First-principles data

formula & space group & functional & result \\
\hline
Mo$_{3}$OsBe$_{8}$ & P3m1 & r²SCAN & mean Bader basin volume (Mo) 16.9 Å³; mean Bader basin volume (Os) 26.7 Å³; mean Bader basin volume (Be) 4.5 Å³ \\
K$_{6}$MoBr$_{12}$ & R-3 & r2SCAN+rVV10 & mean Bader basin volume (K) 22.3 Å³; mean Bader basin volume (Mo) 12.6 Å³; mean Bader basin volume (Br) 42.1 Å³ \\
NbV2W & Fm-3m & r²SCAN & mean Bader basin volume (Nb) 15.8 Å³; mean Bader basin volume (V) 11.4 Å³; mean Bader basin volume (W) 21.4 Å³ \\
FeCl$_{4}$ & Cmmm & r2SCAN+U+rVV10 & mean Bader basin volume (Fe) 8.9 Å³; mean Bader basin volume (Cl) 26.1 Å³ \\